Simulation summary

| Crystal | Space group | Case | Functional | Remark | Result |
|---|---|---|---|---|---|
| AlHf2N MAX phase | - | neutral H_i defect, 32-atom cell, from the pure elements | AM05 | doubtful: it includes the strain energy of another functional's geometry | formation energy -0.15 eV |
| Y4AsSe3 | Pm-3m | neutral Y_i defect, 32-atom cell, from the pure elements | rMS-RPBEl | doubtful: it includes the strain energy of another functional's geometry | formation energy 6.07 eV |
| (101)-oriented TlNaO2 surface | I4_1/amd | 8.5 Å film | r²SCAN+rVV10 | - | ionization energy 4.90 eV |
| Mg8Au3Sn2 | Cmmm | (010) surface, 6.8 Å film | mBEEF | doubtful: it includes the strain energy of another functional's geometry | surface energy 0.78 J/m2 |
| (010)-oriented Ti3ZrN2 surface | Amm2 | 13.9 Å film | DFT-PBEsol | - | computed band gap 0.00 eV |
| Al2BaTe4 | P4/nbm | - | N12 | doubtful: it includes the strain energy of another functional's geometry | formation energy -0.79 eV/atom |
| Ag2AuPt | P-6m2 | - | DFT-r2SCAN | - | lattice constant a 2.837 Å; lattice constant c 9.592 Å; density 15.10 g/cm³; mean distance to the nearest neighbour 2.837 Å; shortest distance between two atoms 2.837 Å |
| (11-20)-oriented ZrHf2C2N surface | P3m1 | 6.5 Å film | DFT-HSE06 | - | density of states within about 0.2 eV of the Fermi level 0.401 states/eV per atom |
| (11-20)-oriented Zn2IrSr surface | R-3m | 6.4 Å film | MS-B86bl | doubtful: it includes the strain energy of another functional's geometry | surface energy 1.09 J/m2 |
| KRbAl2As2O | P-1 | - | DFT-r2SCAN | - | formation energy -1.33 eV/atom |
| Ga7InP8 | R3m | Al_Ga defect (site 3 of 7), 1 in 21 | SOGGA | - | computed widest gap near the Fermi level 1.115 eV; computed gap between filled and empty levels 1.115 eV |
| Ni6TiSc | P4/mmm | - | DFT (LDA) | - | density of states within about 0.4 eV of the Fermi level 0.834 states/eV per atom |